When B4MgNb [Immm, orthorhombic] is calculated with r2SCAN, the mean Bader basin volume (Mg) is 4.6 Å³, the mean Bader basin volume (Nb) is 12.2 Å³ and the mean Bader basin volume (B) is 9.7 Å³.
We ran r2SCAN on BiPd2 [I4/mmm, tetragonal] and found that its interband ε2 (0.5 eV) is 23, its interband ε2 (0.75 eV) is 21, its interband ε2 (1 eV) is 17, its interband ε2 (1.25 eV) is 19, its interband ε2 (1.5 eV) is 17 and its interband ε2 (2 eV) is 15.
We ran r2SCAN shifted to the HSE06 gap on MgTiRhIn [F-43m] and found that its refractive index at long wavelengths is 4.61, its electronic permittivity is 21.3, its refractive index at 589 nm is 5.04, its onset of direct absorption at 1 per μm is 1.64 eV, its calculated onset above band gap is 0.84 eV and its onset of direct absorption at 10 per μm is 1.72 eV.
When Co2MgZr2 [Immm, orthorhombic] is calculated with r2SCAN, the volume is 17 Å³/atom.
When Y2ScAuC [P4/mmm] is calculated with r2SCAN, the wavelength (dip in reflectance) is 420 nm and the reflectance (dip in reflectance) is 33 %.
When CaCl6Tc [C2/m, monoclinic] is calculated with r2SCAN+rVV10, the electron density of states mass is 5.2 m_e, the effective density of conduction states at 300 K is 3e+20 per cm³, the distance to the next conduction band of its spin is 0.17 eV, the hole mass is 14 m_e, the hole density of states mass is 14 m_e and the effective density of valence states at 300 K is 1.3e+21 per cm³.
When Ti4Ta4Mo3 [C2/m] is calculated with r2SCAN, the states at the Fermi level per eV per atom of its element (Ti 3d) is 1.14, the states at the Fermi level per eV per atom of its element (Ta 5d) is 0.79 and the states at the Fermi level per eV per atom of its element (Mo 4d) is 0.44.
When La2WC3 [Cmce] is calculated with r2SCAN, the nearest neighbours (W–C) is 1.93 Å and the nearest neighbours (La–C) is 2.63 Å.